{"formula": "Y2Cu2O5", "sg": "Pna21", "case": "temperature: 300", "xc": "Boltzmann equation in PET-OMat, on a structure that the potential relaxed and DFT didn't", "average fractional linewidth Γ/ω at T = 300 K from the phonon BTE with an ML potential [%]": 2.03, "κC/(κP + κC) at 300 K (phonon BTE, ML potential) [%]": 7.15, "4-phonon scattering normalised by total scattering for heat-transporting modes at 300 K (phonon Boltzmann equation, MLFF) [%]": 5.5, "phonon mean free path at which the normalized cumulative κL reaches 0.5 (BTE with an MLFF, T = 300 K) [nm]": 68.4}
{"formula": "K2Ge2Se3", "sg": "C2/m", "case": "(201) surface", "xc": "r2SCAN+rVV10", "surface formation energy [J/m2]": 0.29}
{"formula": "Ta₃Os", "sg": "P4/mmm, #123", "case": "(110) surface", "xc": "r2SCAN", "surface formation energy [J/m2]": 2.94}
{"formula": "B₂₂P₄S₃", "sg": "R3̄m, #166", "xc": "HSE06", "calculated band-gap energy [eV]": 2.98}
{"formula": "Rb₂(SeH)I", "sg": "R3m, #160", "xc": "r2SCAN+rVV10", "bulk modulus B0 [GPa]": 13}
{"formula": "PdPb3Bi2", "sg": "P4/mmm", "xc": "optB86b-vdW", "mass per unit volume [g/cm^3]": 11.46, "energy relative to competing phases [meV/atom]": 27, "Fermi-level density of states [per eV per atom]": 0.44}
{"formula": "Cs₃In₂Sb₃", "sg": "Cmcm, #63", "xc": "r2SCAN+rVV10", "G [GPa]": 10, "Young's modulus E [GPa]": 24}
{"formula": "orthorhombic MgGeN2", "sg": "Pna21", "case": "temperature: 300", "xc": "HSE06", "lattice thermal conductivity along the most conductive direction at 300 K from the Boltzmann transport equation with HSE06 [W/m·K]": 71.05, "direction-averaged LTC in the isotopically pure limit at 300 K (phonon BTE at the HSE06 level) [W/m·K]": 74.43, "Γ_4ph/Γ_total of heat-carrying modes (300 K, BTE, HSE06) [%]": 1.9, "thermal-conductivity-weighted median phonon mean free path at 300 K from HSE06 BTE calculations [nm]": 289.3, "HSE06 lattice thermal conductivity in the a direction at 300 K from the phonon BTE [W/m·K]": 65.08, "bb component of the lattice thermal conductivity tensor at 300 K (BTE with HSE06 force constants) [W/m·K]": 66.29}
{"formula": "Cs₄Te₃S₃", "sg": "P1, #1", "xc": "r2SCAN+rVV10", "dn_avg/dP [10⁻³ per GPa]": 126.38, "maximum stress-optic coefficient [per TPa]": 153.2, "maximum acousto-optic figure of merit M2 for longitudinal waves [10⁻¹⁵ s³/kg]": 1227.41, "largest Brillouin scattering figure of merit n⁷p²/ρv [10⁻⁹ m² s/kg]": 8498.5}
{"formula": "ScTiAu₄", "sg": "P4/mmm, #123", "case": "(112) surface", "xc": "r2SCAN", "work function φ [eV]": 3.76}
{"formula": "CuCdAuSiTe₄", "sg": "I4̄, #82", "case": "temperature: 300", "xc": "Boltzmann equation in PBEsol", "mean relative phonon linewidth at 300 K (BTE, PBEsol) [%]": 4.15, "relative contribution of phonon coherences to the lattice thermal conductivity at 300 K (BTE, PBEsol) [%]": 7.10}
{"formula": "Cr₃Te₂Se₂", "sg": "P3̄m1, #164", "xc": "r2SCAN+rVV10", "atomic volume [Å3/atom]": 22.4}
{"formula": "MgZnBr4", "sg": "P21/c", "case": "(012) surface", "xc": "r2SCAN", "surface formation energy [J/m2]": 0.11}
{"formula": "Ir₃Ga₃Ge₄", "sg": "Im3̄m, #229", "xc": "r2SCAN", "formation energy [eV per atom]": -0.40}
{"formula": "GeSi7C8", "sg": "P-4m2", "case": "temperature: 300, carriers: electrons, doping: 19", "xc": "AMSET in r2SCAN", "thermoelectric power from AMSET for 10¹⁹ electrons/cm³ at 300 K [μV/K]": -247, "AMSET-calculated power factor (PF) at 300 K, maximised over electron concentration [μW/(cm K²)]": 27.8}
{"formula": "infinite-layer LaPdO₂", "xc": "r2SCAN", "G [GPa]": 47, "Young's modulus E [GPa]": 129}
{"formula": "Mg₁₉Zn₈N₁₈", "sg": "R3m, #160", "xc": "r2SCAN", "calculated lowest direct bandgap [eV]": 0.42}
{"formula": "Hg₃SnF₆", "sg": "C2/m, #12", "xc": "B3LYP", "formation energy [eV per atom]": -1.84}
{"formula": "FeInF5", "sg": "C2/c", "xc": "r2SCAN+U, with HSE06's ε∞", "highest Γ-point phonon frequency including LO–TO splitting [1/cm]": 649, "Δn(0)": 0.98}
{"formula": "Sb₂Se₃", "sg": "P3̄m1, #164", "observed": "Sb2Se3 (phase not stated): smallest direct gap = 1.17 eV (polycrystal, stoichiometric)", "xc": "HSE06", "calculated lowest direct bandgap [eV]": 0.42}
{"formula": "SiCO₄", "sg": "I4̄, #82", "xc": "HSE06", "calculated lowest direct bandgap [eV]": 9.43}
{"formula": "ZrSnSi2Se6", "sg": "P-31c", "xc": "r2SCAN+rVV10", "atomic volume [Å3/atom]": 26.2}
{"formula": "InRhO₃", "sg": "R3̄, #148", "xc": "r2SCAN", "total magnetic moment per atom [μB per atom]": 0.00}
{"formula": "LiIn₃GaP₃TeS", "sg": "P2, #3", "case": "(001) surface", "xc": "r2SCAN+rVV10", "surface formation energy [J/m2]": 0.46}